Computed values

Calculations on Pd2K3RbAs2 (Pm, monoclinic) with r²SCAN+rVV10 yield a mean atomic volume of 27.9 Å3/atom.

Calculations on NaSnO5As (C2/c, monoclinic) with r2SCAN yield a minimum arsenic–oxygen bond distance d_min of 1.69 Å, a minimum tin–oxygen bond distance d_min of 1.95 Å and a minimum sodium–oxygen bond distance d_min of 2.24 Å.

With r2SCAN, we obtain for lanthanum oxide fluoride (Pnma, orthorhombic) an n-type DOS effective mass of 10 m₀, a conduction band effective density of states Nc at 300 K of 8e+20 cm⁻³, an energy distance from the lowest conduction band to the next of 0.00 eV, a hole eff. mass of 3.7 m₀, a hole DOS effective mass of 14 m₀ and a VB effective density of states at 300 K of 1.3e+21 cm⁻³.

Calculations on GaHfCu2 (P6_3/mmc, hexagonal) with r2SCAN yield a n(Cu 3d) per atom summed over filled states of 9.6, a centre of gravity of the occupied Cu 3d states with respect to the Fermi energy of -3.81 eV, a n(Hf 5d) per atom summed over filled states of 3.2, a centre of gravity of the occupied Hf 5d states with respect to the Fermi energy of -2.63 eV, a n(Ga 4s) per atom summed over filled states of 1.2 and a centre of gravity of the occupied Ga 4s states with respect to the Fermi energy of -7.27 eV.

With r2SCAN, we obtain for AlGa6Ag3 (P-3m1, trigonal) a real part of the dielectric function at 633 nm of -30 and an imaginary part of the dielectric function at 633 nm of 29.

With r2SCAN, we obtain for MgTi3Ni4 (R-3m) a net magnetization of 0.00 Bohr magnetons per atom.

With r2SCAN, we obtain for Mg3RuPd2Ga3 (P-62m) a n(Ru 4d) per atom summed over filled states of 7.6, a centre of gravity of the occupied Ru 4d states with respect to the Fermi energy of -2.12 eV, a n(Pd 4d) per atom summed over filled states of 9.5, a centre of gravity of the occupied Pd 4d states with respect to the Fermi energy of -3.31 eV, a n(Ga 4s) per atom summed over filled states of 1.3 and a centre of gravity of the occupied Ga 4s states with respect to the Fermi energy of -6.53 eV.

Calculations on perovskite samarium nickel oxide (Pnma, orthorhombic) with r2SCAN yield a TC without 4f moments of 424 K, a molecular-field ordering temperature without the contribution of the 4f moments of 663 K, a Curie–Weiss temperature excluding 4f moments of 663 K and a magnon energy bandwidth of 833 meV.